DFT-r2SCAN gives Mg4In10Ga (space group I4/m) a resistivity times mean free path along worst axis of 19.6 ×10⁻¹⁶ Ω m². r2SCAN+rVV10 gives La₈Bi₃SbTe₄ (space group R-3m) a resistivity times mean free path along worst axis of 25.5 ×10⁻¹⁶ Ω m². DFT-r2SCAN gives CaRhIrSi₂ (space group I-4m2) a resistivity times mean free path along worst axis of 19.6 ×10⁻¹⁶ Ω m². DFT-r2SCAN predicts that Mo₄Mn₂Al₃C₃ (space group C2/c) has a resistivity times mean free path along worst axis of 28.4 ×10⁻¹⁶ Ω m² and a spin polarisation of current of -25 %. DFT-r2SCAN gives V₅Ge₂B (space group I4/mcm) a resistivity times mean free path along worst axis of 19.3 ×10⁻¹⁶ Ω m². DFT-r2SCAN predicts that Pd4AuHgAs (space group P4/mmm) has a resistivity times mean free path along worst axis of 25.0 ×10⁻¹⁶ Ω m². DFT-r2SCAN predicts that MgPd5As (space group P4/mmm) has a resistivity times mean free path along worst axis of 19.8 ×10⁻¹⁶ Ω m². DFT-r2SCAN predicts that Sc4Ir2Pt (space group R-3m) has a resistivity times mean free path along worst axis of 15.1 ×10⁻¹⁶ Ω m².